rhombohedral WTiCN (#160) | RPBE | cell volume per atom: 10.3 Å³/atom
monoclinic AsSb3 (#8) | DFT-LDA | cell volume per atom: 27.5 Å³/atom